Simulation summary

Task: estimate the r2SCAN result for CeLuCu$_2$O$_2$Te$_2$ (P4mm).
Answer: shortest Lu–O bond length 2.24 Å, shortest Ce–O bond length 2.36 Å and shortest Cu–Te bond length 2.64 Å

Q: What does r2SCAN give for HfCuAl (P$\bar{6}$m2)?
A: The 450 nm reflectance is 41 %, the 550 nm reflectance is 46 %, the 633 nm reflectance is 52 % and the 650 nm reflectance is 53 %.

Q: What does r²SCAN+rVV10 give for HoPSe2S2 (P-1)?
A: The hole DOS mass m$_{dh}$ is 2.6 m_e, the 300 K effective density of valence-band states N$_V$ is 1e+20 per cm³ and the splitting of the top two valence bands is 0.14 eV.

Q: What does r2SCAN give for Sr$_2$RhAuAl$_4$ (Amm2)?
A: The wavelength at the reflectance minimum is 510 nm and the R$_{min}$ at the reflectivity dip is 38 %.

Task: estimate the r²SCAN + SOC result for InGaAl2Cl8 (P-3m1).
Answer: VB spin splitting 0.00 meV, α (VB spin splitting) 0.00 eV Å, spin-orbit-induced spin splitting in the conduction band 0.00 meV and spin-splitting coefficient α for conduction electrons 0.00 eV Å

Task: estimate the r²SCAN+rVV10 result for KTmCdBr6 (P-31c) (remark: 4f levels left out).
Answer: E$_{hull}$ 21 meV/atom and crystallographic density D$_x$ 4.37 g/cm^3

Q: What does r2SCAN give for Ba2Ag2Ga3 (C2/m)?
A: The formation energy from the elements is -0.32 eV atom⁻¹.

Q: What does r²SCAN+rVV10 give for NH$_4$Sc(NH$_3$)F$_4$ (C2)?
A: The mean Bader atomic volume of scandium is 8.2 Å³, the mean Bader atomic volume of nitrogen is 14.9 Å³, the mean Bader atomic volume of hydrogen is 2.7 Å³ and the mean Bader atomic volume of fluorine is 15.5 Å³.

Task: estimate the r²SCAN+rVV10 result for CsNdHgSe3 (Cmcm).
Answer: splitting of the top two valence bands 0.04 eV

Task: estimate the r2SCAN result for Pd$_6$AuGa$_2$ (Fmmm).
Answer: principal EFG component V$_{zz}$ at the Ga site -1.94 ×10²¹ V/m², quadrupole asymmetry parameter for gallium 0.16, unsigned quadrupole coupling constant (QCC) of Ga 8.01 MHz and highest nuclear quadrupole resonance frequency of gallium 4.02 MHz

Task: estimate the r2SCAN result for YScO$_2$ (R$\bar{3}$m).
Answer: interband contribution to ε$_2$ at 3 eV 1.6 and interband contribution to ε$_2$ at 5 eV 1.8

Task: estimate the r2SCAN result for KCoIrS$_3$ (P2$_1$/m).
Answer: m*$_{DOS}$ (electrons) 9.4 m_e, N$_c$ at 300 K 7.2e+20 per cm³, separation between the lowest conduction band and the next one of the same spin 0.19 eV, effective hole mass 5.5 m_e, hole DOS mass m$_{dh}$ 6.9 m_e and 300 K effective density of valence-band states N$_V$ 4.6e+20 per cm³

Q: What does r2SCAN give for FeCoAs6 (C2/m)?
A: The mean net atomic charge of Fe from Bader analysis is 0.39 e, the mean net atomic charge of Co from Bader analysis is 0.14 e and the mean net atomic charge of As from Bader analysis is -0.09 e.

Task: estimate the r2SCAN result for BaSn$_4$(PO$_4$)$_6$ (R$\bar{3}$).
Answer: mean net atomic charge of Ba from Bader analysis 1.70 e, mean net atomic charge of Sn from Bader analysis 2.77 e, mean net atomic charge of P from Bader analysis 3.91 e and mean net atomic charge of O from Bader analysis -1.51 e

Q: What does r2SCAN give for NiRhB (C2/m)?
A: The shear modulus μ is 70.9 GPa, the Young's modulus is 195 GPa, the Poisson's ratio is 0.37, the crystallographic density D$_x$ is 9.59 g/cm^3, the bulk modulus −V(∂P/∂V) is 254 GPa and the universal elastic anisotropy (A$_U$) is 2.2.

Q: What does r²SCAN+rVV10 give for YZnPS (R-3m)?
A: The shear modulus μ is 24.3 GPa, the Young's modulus is 61.8 GPa, the Poisson's ratio is 0.27, the crystallographic density D$_x$ is 4.15 g/cm^3, the bulk modulus −V(∂P/∂V) is 37.3 GPa and the universal elastic anisotropy (A$_U$) is 2.5.